Simulation summary

ReOF2 (C2/m), sheet, 1 layer by DFT (r2SCAN) => density of states within about 0.2 eV of the Fermi energy 0.178 states/eV per atom
SrCa<sub>2</sub>Au (P4/mmm), Li substitutional on Au (Li<sub>Au</sub>), 1 out of 8 by DFT (PBEsol) => density of states within about 0.4 eV of the Fermi energy 0.915 states/eV per atom
HfTi<sub>3</sub>C<sub>2</sub>Si<sub>2</sub> (Pm), neutral Si monovacancy (V<sub>Si</sub>) (10-fold site), 32-site supercell, all Δμ = 0 relative to the elemental phases by DFT (r2SCAN) => ΔE<sub>f</sub> 0.88 eV
Ir2Ni5Ga (Fmmm), (110) surface, 4.2 Å film by DFT (PBEsol) => E<sub>surf</sub> 2.18 J/m²
Y<sub>2</sub>Pd<sub>6</sub>B (Fm-3m), neutral Y monovacancy (V<sub>Y</sub>), 36-site supercell, all Δμ = 0 relative to the elemental phases by hybrid DFT (HSE06) (remark: doubtful: it includes the strain energy of another functional's geometry) => ΔE<sub>f</sub> 2.88 eV
NaCu3V4O12 (Im-3) by DFT (r2SCAN) => density of states within about 0.4 eV of the Fermi energy 0.360 states/eV per atom
Ca3V2O8 (C2/m) by DFT (PBEsol) => formation energy -2.92 eV per atom; vs measured: Ca3V2O8 (R3c): formation enthalpy -3782.5 kJ/mol, or -3.0156 eV/atom (298 K)
(11-20)-oriented Pd<sub>2</sub>NiSb<sub>6</sub> surface (P-31m), t<sub>film</sub> = 13.2 Å by hybrid DFT (HSE06) => work function φ 4.68 eV
(10-11)-oriented BaMg<sub>2</sub>P<sub>2</sub>O<sub>8</sub> surface (P-3), t<sub>film</sub> = 8.0 Å by r2SCAN+D3(BJ)-ATM (remark: doubtful: it includes the strain energy of another functional's geometry) => E<sub>surf</sub> 0.54 J/m²
SrMg2PtSi (I4mm), (100) surface, 11.0 Å film by SCAN+rVV10 => work function φ 3.76 eV
Sn<sub>2</sub>PtS<sub>2</sub>Se<sub>4</sub> (P3m1) by r2SCAN+rVV10 => a-axis lattice constant 3.731 angstrom, cell parameter along the c axis 17.55 angstrom
AgZn4 (C2/m), (100) surface, 11.8 Å film by r2SCAN+D4 => work function φ 4.26 eV